Computed values

[r2SCAN ΔSCF on HSE06 geometries] SiO2 on the polar faces of 4H-SiC, Si atom (bonded to 3 C at 1.84 to 1.85 Å; 2.2 Å from the defect's centre; 1.2 Å into the 4H-SiC from the interface at the Si face (0001) of 4H-SiC) at an O vacancy with added F (charge 0; spin moment 1 μB; 1.0 Å into the amorphous SiO2 from the interface at the Si face (0001) of 4H-SiC) in a stack (remark: atoms' shifts narrowly missed their lab check; one small model of the interface; the mean of any spin-split line; the frozen core made Si's shifts 12% too large in test molecules): Si 2p binding energy shift with respect to the same atom without the defect = -0.74 eV